Simulation summary

r2SCAN+rVV10 predicts that SiMe2Cl2 adsorbed on bare TiN(100) (molecular adsorption, coverage 0.86 nm⁻²) (remark: partly dissociated, with a bond stretched by over 18%; at best metastable, as a reacted form is lower in r2SCAN+rVV10) has an adsorption-induced deformation energy of the surface of 0.82 eV, a molecular deformation energy on adsorption of 3.91 eV, an interaction energy of the deformed adsorbate and surface of -6.34 eV and a non-local dispersion part of the adsorption energy of -0.62 eV.

r2SCAN+rVV10 gives Ta(NtBu)(NEt2)3 adsorbed on bare Ir(111) (coverage 0.63 per nm², intact) an adsorption-induced deformation energy of the surface of 0.83 eV, a molecular deformation energy on adsorption of 5.52 eV, an interaction energy of the deformed adsorbate and surface of -9.60 eV and a non-local dispersion part of the adsorption energy of -2.22 eV.

r2SCAN+rVV10 predicts that H₂O on non-crystalline SiO₂ with 2.1 O–SiMe3 and 2.1 OH per nm² (molecular adsorption, coverage 0.69 nm⁻²) (remark: distant slab atoms move, so it may depend on the cell's size; one small patch, and a learned potential made the glass; the surface is metastable, as it has a lower form) has an adsorption-induced deformation energy of the surface of 0.18 eV, a molecular deformation energy on adsorption of 0.01 eV, an interaction energy of the deformed adsorbate and surface of -0.80 eV, a non-local dispersion part of the adsorption energy of -0.10 eV, a ΔZPE_ads of 0.09 eV and a highest-frequency harmonic mode of the adsorbate of 3849 cm^-1.

r2SCAN+rVV10 gives EtSH adsorbed on Si(100)-(2×1), with one H on each dimer atom (coverage 0.85 per nm², intact) an adsorption-induced deformation energy of the surface of 0.01 eV, a molecular deformation energy on adsorption of 0.00 eV, an interaction energy of the deformed adsorbate and surface of -0.29 eV and a non-local dispersion part of the adsorption energy of -0.20 eV.

r2SCAN+rVV10 gives atomic O adsorbed on fluorinated monoclinic HfO2(-111), with 18.3 F per nm² (θ = 0.76 nm⁻²) (remark: the surface is metastable, as it has a lower form; a bond of the surface opens) an adsorption-induced deformation energy of the surface of 1.94 eV, an interaction energy of the deformed adsorbate and surface of -3.59 eV, a non-local dispersion part of the adsorption energy of -0.06 eV, a ΔZPE_ads of 0.09 eV and a highest-frequency harmonic mode of the adsorbate of 872 cm^-1.

r2SCAN+rVV10 predicts that EtOH adsorbed on amorphous Al2O3 with 7.2 F per nm² (molecular adsorption, coverage 0.90 nm⁻²) (remark: one small patch, and a learned potential made the glass; the surface is metastable, as it has a lower form) has an adsorption-induced deformation energy of the surface of 0.45 eV, a molecular deformation energy on adsorption of 0.07 eV, an interaction energy of the deformed adsorbate and surface of -2.22 eV and a non-local dispersion part of the adsorption energy of -0.21 eV.

r2SCAN+rVV10 gives benzaldehyde adsorbed on Ru(0001), with a full layer of H in fcc hollows (molecular adsorption, coverage 0.99 nm⁻²) an adsorption-induced deformation energy of the surface of 0.00 eV, a molecular deformation energy on adsorption of 0.00 eV, an interaction energy of the deformed adsorbate and surface of -0.69 eV and a non-local dispersion part of the adsorption energy of -0.52 eV.

r2SCAN+rVV10 gives Ta(NtBu)(NEt2)3 adsorbed on β-Si3N4(0001) with 6.0 OH and 6.0 NH per nm² (molecular adsorption, coverage 0.67 nm⁻²) (remark: the surface is metastable, as it has a lower form; at best metastable, as a reacted form is lower in r2SCAN+rVV10) an adsorption-induced deformation energy of the surface of 0.41 eV, a molecular deformation energy on adsorption of 0.22 eV, an interaction energy of the deformed adsorbate and surface of -1.82 eV and a non-local dispersion part of the adsorption energy of -0.81 eV.